Calculated properties

crystal  theory  remark  thermochemical threshold energy at 0 K [eV]
ion-pair production in the gas phase (e + GeHBr₂ → GeHBr⁺ + Br⁻ + e)  ωB97M-V//ωB97X-D3(BJ)  not checked against measurements  7.87